Formula; Space group; Functional; Result
stannite AZTS; -; the study of doping limits (r2SCAN+rVV10, against HSE06's band edges); "n-type doping limit below the conduction-band bottom 0.27 eV; p-type doping limit above the valence-band top 0.08 eV"
orthorhombic zinc germanium dinitride; Pna2₁, no. 33; the study of doping limits (r2SCAN, against HSE06's band edges); "n-type doping limit below the conduction-band bottom -0.02 eV; p-type doping limit above the valence-band top 1.24 eV; higher doping limit 1.24 eV"
cubic zinc aluminum sulfide; Fd3̄m, no. 227; the study of doping limits (r2SCAN+rVV10, against HSE06's band edges); "n-type doping limit below the conduction-band bottom 0.34 eV; p-type doping limit above the valence-band top 1.01 eV; higher doping limit 1.01 eV"
Ra4HfO6; R-3c; the study of doping limits (r2SCAN, against HSE06's band edges); "n-type doping limit below the conduction-band bottom 0.06 eV; p-type doping limit above the valence-band top 0.52 eV"
AgZn2GaS4; I-42m; the study of doping limits (r2SCAN, against HSE06's band edges); "n-type doping limit below the conduction-band bottom 0.83 eV; p-type doping limit above the valence-band top 0.63 eV"
rhombohedral CsBiS₂; R3̄m, no. 166; the study of doping limits (r2SCAN+rVV10, against HSE06's band edges); "n-type doping limit below the conduction-band bottom -0.03 eV; p-type doping limit above the valence-band top 0.52 eV"
trigonal Sr₂(CN₂)F₂; P3̄m1, no. 164; the study of doping limits (r2SCAN+rVV10, against HSE06's band edges); "n-type doping limit below the conduction-band bottom 0.08 eV; p-type doping limit above the valence-band top 2.21 eV"
orthorhombic potassium trichlorocadmate; Pnma, no. 62; the study of doping limits (r2SCAN, against HSE06's band edges); "n-type doping limit below the conduction-band bottom 0.90 eV; p-type doping limit above the valence-band top 0.38 eV"
tetragonal dizinc titanate; P4₃22, no. 95; the study of doping limits (r2SCAN, against HSE06's band edges); "n-type doping limit below the conduction-band bottom 0.48 eV; p-type doping limit above the valence-band top 1.96 eV; lower doping limit 0.48 eV"
Ba2ZnP2; Ibam; the study of doping limits (r2SCAN+rVV10, against HSE06's band edges); "n-type doping limit below the conduction-band bottom 0.07 eV; p-type doping limit above the valence-band top -0.17 eV; lower doping limit -0.17 eV"
huntite-type terbium gallium borate; -; the study of doping limits (r2SCAN, against HSE06's band edges); "n-type doping limit below the conduction-band bottom 1.84 eV; p-type doping limit above the valence-band top 1.30 eV"
tetragonal AgZn₂InS₄; I4̄2m, no. 121; the study of doping limits (r2SCAN, against HSE06's band edges); "n-type doping limit below the conduction-band bottom 0.35 eV; p-type doping limit above the valence-band top 0.64 eV; higher doping limit 0.64 eV"
tetragonal Cd₄TeSeS₂; I4̄2m, no. 121; the study of doping limits (r2SCAN+rVV10, against HSE06's band edges); "n-type doping limit below the conduction-band bottom -0.75 eV; p-type doping limit above the valence-band top -0.05 eV; lower doping limit -0.75 eV"
tetragonal Li₂CdSnTe₄; I4̄, no. 82; the study of doping limits (r2SCAN+rVV10, against HSE06's band edges); "n-type doping limit below the conduction-band bottom 0.56 eV; p-type doping limit above the valence-band top 0.67 eV"
orthorhombic Zn₄Te₃Se; Pmm2, no. 25; the study of doping limits (r2SCAN+rVV10, against HSE06's band edges); "n-type doping limit below the conduction-band bottom 0.27 eV; p-type doping limit above the valence-band top -0.59 eV; lower doping limit -0.59 eV"
rhombohedral ZnAlSbTe; R3m, no. 160; the study of doping limits (r2SCAN+rVV10, against HSE06's band edges); n-type doping limit below the conduction-band bottom 0.76 eV
K4Zr5O12; P-3m1; the study of doping limits (r2SCAN, against HSE06's band edges); "n-type doping limit below the conduction-band bottom -0.19 eV; p-type doping limit above the valence-band top 0.76 eV"
monoclinic Sr₂BeN₂; C2/m, no. 12; the study of doping limits (r2SCAN, against HSE06's band edges); n-type doping limit below the conduction-band bottom -0.38 eV
monoclinic Bi₁₄O₂₀(SO₄); Cm, no. 8; the study of doping limits (r2SCAN, against HSE06's band edges); "n-type doping limit below the conduction-band bottom 1.16 eV; p-type doping limit above the valence-band top 1.39 eV"
trigonal AlSiCN; P3m1, no. 156; the study of doping limits (r2SCAN, against HSE06's band edges); "n-type doping limit below the conduction-band bottom 0.73 eV; p-type doping limit above the valence-band top 0.71 eV"
monoclinic CuHgInTe₃; Cm, no. 8; the study of doping limits (r2SCAN, against HSE06's band edges); "n-type doping limit below the conduction-band bottom -0.054 eV; p-type doping limit above the valence-band top -0.01 eV"
tetragonal Ag₂HgSiSe₄; I4̄2m, no. 121; the study of doping limits (r2SCAN+rVV10, against HSE06's band edges); n-type doping limit below the conduction-band bottom 0.25 eV
monoclinic gallium sesquisulfide; -; the study of doping limits (r2SCAN+rVV10, against HSE06's band edges); "n-type doping limit below the conduction-band bottom 0.29 eV; p-type doping limit above the valence-band top 0.20 eV"
tetragonal Cu₂GaAlS₄; I4̄, no. 82; the study of doping limits (r2SCAN, against HSE06's band edges); "n-type doping limit below the conduction-band bottom 1.033 eV; p-type doping limit above the valence-band top -0.27 eV"
monoclinic ThTa₂O₇; C2/m, no. 12; the study of doping limits (r2SCAN, against HSE06's band edges); "n-type doping limit below the conduction-band bottom -0.54 eV; p-type doping limit above the valence-band top 1.70 eV"
BaSe3; P-421m; the study of doping limits (r2SCAN+rVV10, against HSE06's band edges); "n-type doping limit below the conduction-band bottom 0.26 eV; p-type doping limit above the valence-band top -0.33 eV"
tetragonal CuMg₂AlSe₄; I4̄2m, no. 121; the study of doping limits (r2SCAN, against HSE06's band edges); "n-type doping limit below the conduction-band bottom 1.01 eV; p-type doping limit above the valence-band top 0.67 eV; higher doping limit 1.01 eV"
cubic Sr₃BiBr₃; Pm3̄m, no. 221; the study of doping limits (r2SCAN+rVV10, against HSE06's band edges); "n-type doping limit below the conduction-band bottom -0.48 eV; p-type doping limit above the valence-band top 0.57 eV"
tetragonal AgZn₂GaO₄; I4̄2m, no. 121; the study of doping limits (r2SCAN, against HSE06's band edges); "n-type doping limit below the conduction-band bottom -0.23 eV; p-type doping limit above the valence-band top 1.27 eV"
tetragonal Ag₂BeGeS₄; I4̄, no. 82; the study of doping limits (r2SCAN, against HSE06's band edges); "n-type doping limit below the conduction-band bottom 0.968 eV; p-type doping limit above the valence-band top 0.28 eV"
MgAl2SiN4; I-42m; the study of doping limits (r2SCAN, against HSE06's band edges); "n-type doping limit below the conduction-band bottom 0.00 eV; p-type doping limit above the valence-band top 1.95 eV"
tetragonal CaB₂C₂; I4/mcm, no. 140; the study of doping limits (r2SCAN, against HSE06's band edges); "n-type doping limit below the conduction-band bottom -1.89 eV; p-type doping limit above the valence-band top -0.24 eV; higher doping limit -0.24 eV"